First-principles data

* PbSnSTe (R3m): PBE theoretical band gap 0.41 eV
* PbHgSe2 (P3m1): HSE06@PBE theoretical band gap 0.97 eV
* ZnMg3O4 (Pm-3m): HSE06@PBE theoretical band gap 3.99 eV
* Nb2CdZnO7 (Imma): HSE06@PBE theoretical band gap 3.38 eV
* 3C-silicon carbide: GW (G₀W₀@LDA) theoretical band gap 2.29 eV; vs lab value: band gap = 2.3 eV (β, sphalerite, 298 K)
* WCu2S2Se2, freestanding sheet, -1.6% biaxial strain in its plane: HSEsol (remark: doubtful: the step to a band edge, which was taken from another method's bands, may not hold here) theoretical band gap 2.23 eV
* magnesium metasilicate (C2/m), +1.5% biaxial strain in the (100) plane: PBE0@PBE theoretical band gap 7.22 eV; vs lab value: unstrained MgSiO3 (enstatite, Pbca): band gap = 8.8 eV (300 K, normal-incidence specular reflectance)
* ZnCd2MgO4 (P3m1), -1% biaxial strain in the (11-20) plane: HSE06@PBE theoretical band gap 1.77 eV